Simulation summary

Formula & Space group & Method & Reflectivity (450 nm) [%] & Reflectivity (550 nm) [%] & Reflectivity (633 nm) [%] & Reflectivity (650 nm) [%] \\
\hline
La2Cu4AlGe3 & P-4m2 & r2SCAN & 47 & 50 & 48 & 48 \\
Zr4InGe & P4/mcc & r2SCAN & 46 & 50 & 52 & 53 \\
V3ZnN & Cmcm & r2SCAN & 56 & 55 & 57 & 57 \\
Pt5InTe & P4/mmm & r2SCAN & 55 & 67 & 66 & 66 \\